rhombohedral Ca2OsBiO6 in R-3, (0001) plane strained biaxially by -1% / LMBJ / maximum site-projected spin moment 2.445 μB